Computed values

| Formula | Symmetry | Case | Theory | Remark | Result |
|---|---|---|---|---|---|
| PdCoGe2 | Pmm2 | - | MACE-MPA-0 (machine-learned potential) | - | shear modulus (Hill average) 31.52 GPa; Young's modulus (Hill average) 87.16 GPa; Poisson's ratio (Hill average) 0.383 |
| Ge2S2SeTe | - | 2D slab, in-plane εxx = εyy = -0.8% | DFT (r2SCAN) | doubtful | work function 4.78 eV |
| CrFe2Ni | P4mm | - | DFT-PBE | - | energy of formation 0.06 eV/atom |
| 1T-platinum ditelluride | - | - | vdW-DF-C09 | - | elastic constant C13 43.74 GPa; elastic constant C33 55.08 GPa; elastic constant C44 30.29 GPa; Poisson's ratio (Hill average) 0.289 |